formula; space group; case; theory; remark; result
*SiH(CH3)3 → *Si(CH3)3 + *H on Mo(110) predosed with bromine to 5.3 atoms nm⁻²; -; surface cell area 1.12 nm²; harmonic transition-state theory on r2SCAN+rVV10//rev-vdW-DF2; "the same calculation in rev-vdW-DF2 missed its lab check on clean surfaces' barriers; the layer rearranges into a higher form than its reference, and a lower one may exist; may be too fast, as any rise to the separated fragments isn't counted"; "lg(k_fwd/s⁻¹) at 200 °C 11.1; lg(k_fwd/s⁻¹) at 300 °C 11.2; lg(k_fwd/s⁻¹) at 400 °C 11.3"
cubic ZnS; -; hydrogen-aluminum pair (H_{i}–Al_{Zn}), charge 0, atom: Zn with 4 S at 2.34 to 2.38 Å, 2.3 Å from the defect; HSE06 ΔSCF on r2SCAN geometries; such values missed their lab check, which had only other elements; binding-energy shift of the Zn 2p photoemission peak from its position in the defect-free material -0.11 eV
amorphous In-Ga mixed oxide with a molar In-to-Ga ratio of 1:5; -; "Ga atom (bonded to 4 O; 3.52 Å from the defect) at an O vacancy holding one H (charge -1; as H on metal; the missing O was bonded to 1 In and 2 Ga; nearest metals In at 1.9 Å, Ga at 2.0 Å, Ga at 2.8 Å, Ga at 3.5 Å and Ga at 3.6 Å)"; HSE06 on r2SCAN geometries; "such values missed their lab check; a learned potential made the glass; it may ionize in a larger cell; metals trap two of the electrons, and in HSE06 such forms are almost never as stable as charge +1"; C_Q(⁷¹Ga) 16.4 MHz
volume diffusion of carbon in copper; -; -; RPBE; the same calculation in r2SCAN missed its lab check; activation energy for interstitial C migration 1.06 eV
amorphous HfO2 on monolayer WS2; -; "O atom (bonded to 2 Hf at 1.94 to 1.99 Å with an angle of 107°; 2.5 Å from the defect's centre; 1.1 Å into the amorphous HfO2 from the interface) at an O vacancy (charge 0; 3.2 Å into the amorphous HfO2 from the interface) in a stack"; r2SCAN ΔSCF on HSE06+D3(BJ) geometries; "atoms' shifts narrowly missed their lab check; one small model of the interface"; defect-induced shift in the O 1s binding energy of the same atom 0.00 eV
gas-phase dissociation Ni(OH)(iPr-amd)⁻ → Ni(iPr-amd)⁻ (rearranged) + OH; -; iPr-amd: N,N'-diisopropylacetamidinato; ωB97M-V//ωB97X-D3(BJ); "not checked against measurements; spin-contaminated; lacks the spin-orbit correction"; dissociation energy at 0 K 4.39 eV
hydroxylated α-Al2O3(0001) slab carrying 15.3 bridging OH groups per square nanometer of surface; -; "surface O atom (bonded to H and 2 Al, and to B of the adsorbate; level with the adsorbate-free surface's top heavy atom) beside the adsorbed product of the step O-H* + O-BCl2* → (O)2BCl* + HCl (earlier: BCl3 binds at O-H and loses Cl as HCl), areal coverage of 0.73 per square nanometer"; r2SCAN+rVV10; the product may have lower forms; "bond length d(O-H) 0.97 angstrom; min. O-Al bond distance 1.93 angstrom; largest bond length d(O–Al) 2.13 angstrom; surface–adsorbate O–B bond length 1.67 angstrom"
cubic Zn4SeS3; No. 215; substitutional phosphorus impurity at the selenium site (P_{Se}), atomically ordered alloy; DD-RSH-CAM; this method missed its lab check on levels; "zero-phonon line for electron capture in charge state 0 2.59 eV; dFC (electron capture, initial charge state 0) 0.52 eV; average vibrational quantum for electron capture by a centre of charge 0 28 meV; HR factor S, lower limit (e⁻ capture, charge state 0) 18.5; classical ΔEb for nonradiative electron capture at charge 0 2.04 eV; emission maximum assuming radiative electron capture by a center of charge 0 2.07 eV"
reaction NiCp(NO)* → Ni(Cp)* + NO* on Si-terminated NiSi2(111) precovered with 7.8 H per nm²; -; surface cell area 1.15 nm²; optB88-vdW//rev-vdW-DF2; "the same calculation in rev-vdW-DF2 missed its lab check on clean surfaces' barriers; the layer rearranges into a higher form than its reference, and a lower one may exist; it binds differently on the clean surface"; transition-state destabilisation relative to the clean surface, both energies referenced to the gas (positive = less stable) 1.17 eV
rhombohedral Pb2ZrTiO6; No. 160; substitutional tin impurity at the titanium site (Sn_{Ti}); DD-RSH-CAM; -; "zero-phonon line for electron capture in charge state +1 4.23 eV; dFC (electron capture, initial charge state +1) 0.91 eV; average vibrational quantum for electron capture by a centre of charge +1 46 meV; classical ΔEb for nonradiative electron capture at charge +1 3.02 eV; emission maximum assuming radiative electron capture by a center of charge +1 3.32 eV; emission bandwidth at room temperature for electron capture by a center of charge +1 0.57 eV"
amorphous InGaZnO4; -; "O atom (bonded to 2 In and 1 Ga; 3.49 Å from the defect) at an O vacancy with one H 3.5 Å away (charge -1; as H on metal; the missing O was bonded to 3 In and 1 Ga; the metals nearest to the vacant site are In at 1.6 Å, In at 1.8 Å, In at 2.2 Å, Zn at 3.5 Å and Ga at 3.6 Å)"; r²SCAN; "not checked against measurements; a learned potential made the glass; metals trap two of the electrons, and in HSE06 such forms are almost never as stable as charge +1; without the cell's charged background, about 0.2 eV higher per unit of positive charge; with the core hole its sign may differ"; "initial-state ΔBE(O 1s) vs. the O mean in the defect-free film -0.17 eV; O 1s BE shift (initial state only, same atom, defective minus pristine) -0.02 eV"
clean aluminum (111) surface; -; ordered monolayer of the phosphonic acid C11H25O4P (R-PO(OH)2 → RPO3H* + ½ H2, R = 11-hydroxyundecyl), molecular coverage 4.15 nm⁻², 2 per periodic cell; BEEF-vdW on rev-vdW-DF2 geometries; "this kind of calculation missed its lab check; such changes were mostly too negative; a thicker slab binds a little more weakly"; change in work function after coating (Δφ) -1.78 eV